formula & space group & functional & Hill-averaged shear modulus GH [GPa] & E_VRH [GPa] & elastic constant C11 [GPa] & elastic constant C12 [GPa] & elastic constant C13 [GPa] & elastic constant C33 [GPa] \\
\hline
CsRbTc2F12 & R-3m, No. 166 & PET-MAD-S 1.6 (machine-learned potential) & 7.37 & 19.60 & 37.89 & 15.16 & 6.12 & 41.75 \\